tetragonal Y$_2$Pd$_5$SiGe (P4mm) by DFT (LDA) -> calculated band-gap energy 0.00 eV
Sc4ZrAg (P4/mmm) by HSEsol -> calculated band-gap energy 0.00 eV
rhombohedral Fe$_2$Sb$_3$ (R-3c) by HISS -> calculated band-gap energy 0.00 eV
plattnerite (lead(IV) oxide), (110) surface plane, 7.1 Å slab by DFT-HSE06 -> calculated band-gap energy 1.34 eV; vs expt.: bulk PbO2 (β, P42/mnm): optical gap = 1.7 eV
tetragonal Ni$_4$Cu$_3$Al (I4/mmm), (100) surface plane, 5.4 Å slab by DFT-HSE06 -> calculated band-gap energy 0.00 eV
trigonal NaPdO$_6$I (P312) by DFT-HSE06 -> calculated band-gap energy 3.29 eV
Si2CGe (Fmm2), (110) surface, 9.7 Å film by DFT-HSE06 -> calculated band-gap energy 0.85 eV
MgZn2-type KNa$_2$ by SOGGA -> calculated band-gap energy 0.00 eV
orthorhombic Ag$_2$GeTe$_3$ (Imm2), (100) surface plane, 8.9 Å slab by r²SCAN+SOC -> calculated band-gap energy 0.56 eV; vs expt.: bulk Ag2GeTe3 (phase not stated): band gap = 0.25 eV (existence of the compound disputed)
rhombohedral Ti$_2$PdN (R-3m), (11-20) surface plane, 5.9 Å slab by HISS -> calculated band-gap energy 0.00 eV
cubic HfAu$_2$Zn (Fm-3m), (110) surface plane, 4.6 Å slab by r²SCAN+SOC -> calculated band-gap energy 0.00 eV
Sr2MgS3 (P-3m1), (10-10) surface, 10.5 Å film by r²SCAN+D3(BJ) -> calculated band-gap energy 1.86 eV
monoclinic Bi$_3$SbS$_2$Se$_4$ (Pm) by HISS -> calculated band-gap energy 0.87 eV
orthorhombic Sr$_8$MgIn$_2$ (Immm), (010) surface plane, 9.6 Å slab by DFT-HSE06 -> calculated band-gap energy 0.00 eV
tetragonal PdCu$_8$ (I4/mmm), (100) surface plane, 7.6 Å slab by HISS -> calculated band-gap energy 0.00 eV
cubic InNiSb (F-43m), (110) surface plane, 4.4 Å slab by SG4 -> calculated band-gap energy 0.00 eV